Computed values

optB88-vdW//rev-vdW-DF2 gives Si2H6 on SiCl-covered, Si-terminated CoSi2(111) (SiCl coverage 5.4 nm⁻²) (lateral cell area: 1.12 nm²) (remark: the same calculation in rev-vdW-DF2 missed its lab check on clean surfaces) a chemisorption or physisorption energy (negative if bound) of -0.63 eV and a shift in adsorption energy vs. the clean surface (positive if weaker) of -0.20 eV. rev-vdW-DF2 predicts that the IrSi(011) slab with one Br atom substituted at the Ir site 3.5 Å below its Si-terminated surface (lattice constants ordered b < a < c) (remark: this method missed its lab check on pure metals; a whole plane shifted sideways, so it may depend on the slab's size; metastable, as a structure with a displaced host atom lies lower) has a substitution energy of Br for Ir (Br referenced to gas-phase HBr minus ½ H2, Ir to solid Ir) of 3.79 eV. r2SCAN+rVV10 gives dicarbonyl(cyclopentadienyl)cobalt adsorbed on a full inhibitor layer of (dimethylamino)trimethylsilane (bound by SiMe3(NMe2) → SiC5H14N* + ½ H2; 1.9 per nm²) on bare Ru(0001) (1.57 nm² cell) (remark: it binds more strongly between the inhibitors) a shortest distance from the molecule's O to an inhibitor's H of 2.56 angstrom, a h(Co) of the precursor above the uppermost heavy atom of the unperturbed layer of 2.3 angstrom and a net QTAIM (Bader) charge of the adsorbed species of -0.02 e. r2SCAN+rVV10 predicts that the Mo_6 cluster on fluorinated α-Al2O3(0001) (15.3 bridging F/nm²) (most stable cluster geometry obtained, surface reaction not included) (remark: this method missed its lab check; rests on an intact structure that is metastable against reacting with the surface) has a detachment energy of one atom to an isolated adatom of 4.11 eV. HSE06 predicts that V(N) in aluminum nitride (charge 0, spin 1/2, about Cs symmetry, nucleus: Al with 3 N at 1.88 to 1.90 Å, with the most spin) (remark: the isotropic part lacks core polarization) has a smallest-magnitude principal value of the ²⁷Al hyperfine tensor of 179 MHz, an intermediate-magnitude principal component of A(²⁷Al) of 182 MHz and a ²⁷Al principal hyperfine constant Aii (largest in magnitude) of 226 MHz. LAK on r2SCAN geometries gives an O atom (bonded to 4 Zn at 1.94 to 2.13 Å) in amorphous gallium-zinc oxide (1:2 Ga:Zn) (non-defective cell, melt-quench realization 1) (remark: such values missed their lab check; a learned potential made the glass) a ¹⁷O quadrupolar coupling constant C_Q of 3.65 MHz. ωB97M-V//ωB97X-D3(BJ) gives the gas-phase dissociative electron attachment e⁻ + Al(CH2SiMe3)Cl2 → Al(CH2SiMe3)Cl⁻ + Cl (remark: not checked against measurements) a thermochemical threshold at 0 K of 3.46 eV. scalar-relativistic ωB97M-V gives an isolated neutral Mn–Y atom pair (lowest electronic state found, relative to the separated-atom limit) (remark: not checked against measurements) a potential energy of interaction with the atoms 2 Å apart of 1.292 eV and a potential energy of interaction with the atoms 2.2 Å apart of 0.635 eV. r2SCAN+rVV10//rev-vdW-DF2 predicts that the dissociation of adsorbed BH2Br into adsorbed BHBr and H on W(110) (remark: not checked against measurements) has a reaction energy with each species adsorbed separately of -0.16 eV. PBEsol on r2SCAN geometries gives Ag migration by the vacancy mechanism in RuAl (Pm-3m) (on Ru's site, paired with a vacancy of Ru) (remark: not checked against measurements) a solute–vacancy binding energy (positive = attractive) of 0.19 eV. r2SCAN predicts that an In atom (bonded to 4 O and 1 H; to 5 O without the defect; 1.99 Å from the defect) at an O vacancy holding one H (charge -1; as H on metal; the missing O was bonded to 3 In; nearest metals In at 1.9 Å, In at 2.0 Å, In at 2.4 Å, In at 2.7 Å and Zn at 4.0 Å) in amorphous indium-zinc oxide (5:1 In:Zn) (remark: not checked against measurements; a learned potential made the glass; the structure isn't a minimum in HSE06; it may ionize in a larger cell; metals trap two of the electrons, and in HSE06 such forms are almost never as stable as charge +1; without the cell's charged background, about 0.2 eV higher per unit of positive charge; with the core hole its sign may differ) has an initial-state contribution to the In 1s binding energy shift from the average over In atoms in the defect-free film of 0.40 eV and an initial-state In 1s core-level binding energy shift relative to the same atom in the defect-free structure of 0.34 eV. r2SCAN gives an O atom (bonded to 3 Ga; 3.76 Å from the defect) at an O vacancy holding one H (charge -1; as H on metal; the missing O was bonded to 3 In and 1 Ga; nearest metals Ga at 2.0 Å, Ga at 2.2 Å, In at 2.3 Å, In at 2.3 Å and In at 2.9 Å) in InGaZnO4 in the amorphous phase (remark: such values missed their lab check; a learned potential made the glass; metals trap two of the electrons, and in HSE06 such forms are almost never as stable as charge +1; includes a lasting rearrangement of the glass) a ¹⁷O quadrupolar coupling constant C_Q of 5.85 MHz and a quadrupolar asymmetry of 0.40.